Sr2WO5 (C2/m) was studied in r2SCAN, where its ΔEf equals -3.0 eV atom⁻¹.

KYMn₂O₆ (Pmc2₁) was studied in r2SCAN, where its ΔEf equals -2.5 eV atom⁻¹.